With r2SCAN-D4//rev-vdW-DF2, we obtain for solid Ga(C5H10NOS)(Et)2 (C5H10NOS has SMILES CCN(CC)C(=O)[S-]) (hypothetical molecular crystal built by substitution into the In analogue's structure, P21/c, 4 f.u. per primitive cell) (remark: the same calculation in rev-vdW-DF2 missed its lab check on differences between like compounds) an E_sub (no ZPE or thermal corrections) of 100.2 kJ mol⁻¹, a molar enthalpy of sublimation at T = 298 K, taken as the electronic sublimation energy minus 2RT of 95.2 kJ mol⁻¹ and a dispersion component (D4) of the static energy of sublimation of 64.8 kJ mol⁻¹.